AlN (aluminum nitride), Os_Al center, charge +3, spin 1, about C3v symmetry, nucleus: Al with 4 N at 1.85 to 2.00 Å, 3.21 Å from the atom with the most spin, mean of 6 alike
functional: DFT-HSE06
quadrupole coupling eQVzz/h of ²⁷Al: 12.3 MHz
field-gradient asymmetry η: 0.31
net spin on the atom (in its Voronoi cell): 0.010 electrons
net s spin on the atom (in its PAW sphere): 0.001 electrons
net p spin on the atom (in its PAW sphere): 0.005 electrons
net d spin on the atom (in its PAW sphere): 0.002 electrons